Simulation summary

Q: What does MACE-MPA-0 (machine-learned potential) give for Sr2TiZrO6 in P4/mmm?
A: The atomic volume is 13.6 Å^3/atom.

Q: What does GLLB-SC give for ordered In0.5Ga0.5N in Cm?
A: The hole eff. mass (directional harmonic avg.) is 0.250 m0.

Task: estimate the GGA-PBEsol result for NbWTi2O8 in Cm (+1% equibiaxial strain in (001)).
Answer: DOS within ~0.4 eV of EF 0.245 states/eV per atom, E_strained − E_unstrained 2.948 meV/atom and mean in-plane stress σ∥ (positive = tensile) 3.923 GPa

Q: What does MACE-MPA-0 (machine-learned potential) give for ordered PdSi0.25Ge0.75 in I4mm ([100] axis strained by -2.4%, remaining dimensions unchanged)?
A: The E_strained − E_unstrained is 5.141 meV/atom and the uniaxial stress (+ tensile, − compressive) is -4.615 GPa.